{"formula": "a-InGaZnO₄ model prepared by cooling at 270 K/ps", "case": "Zn atom (bonded to 4 O; 3.89 Å from the defect) at an O vacancy holding two H (charge 0; as two H on metals; the missing O was bonded to 1 In, 1 Ga and 2 Zn; nearest metals Ga at 1.8 Å, Zn at 2.0 Å, In at 2.2 Å, Zn at 2.3 Å and In at 3.6 Å)", "xc": "r2SCAN meta-GGA", "remark": "not checked against measurements; a learned potential made the glass; with the core hole its sign may differ", "initial-state Zn 1s core-level binding energy shift relative to the Zn average in the defect-free film [eV]": 0.26, "defect-induced initial-state shift in the Zn 1s binding energy of the same atom [eV]": 0.24}